Computed values

Task: estimate the transition-state theory on PBE0-D3(BJ) result for the gas-phase reaction IrH(PF3)4 + NH3 → Ir(NH2)(PF3)4 + H2 (remark: not checked against measurements; a lower saddle may have been missed; the barrier from the reactants' complex may be much higher).
Answer: log10 of the rate per molecule in s⁻¹ at a co-reactant partial pressure of 100 Pa and 300 °C -26.1

Q: What does transition-state theory on PBE0-D3(BJ) give for the gas-phase reaction Zr(OtBu)4 + H2S → Zr(OtBu)3(SH) + tBuOH (remark: not checked against measurements; the saddle lies below the separated products; the barrier from the reactants' complex may be much higher)?
A: The log10 of the rate per molecule in s⁻¹ at a co-reactant partial pressure of 100 Pa and 200 °C is 0.4, the log10 of the rate per molecule in s⁻¹ at a co-reactant partial pressure of 100 Pa and 300 °C is 0.4 and the log10 of the rate per molecule in s⁻¹ at a co-reactant partial pressure of 100 Pa and 400 °C is 0.4.